Computed values

* monoclinic Sc6InAlN8 in Cm, neutral vacancy on the scandium sublattice (V(Sc)) (site 5 of 6), 32 atoms per supercell, pure elements as reference: r2SCAN+SOC (remark: doubtful: it includes the strain energy of another functional's geometry) formation energy 10.11 eV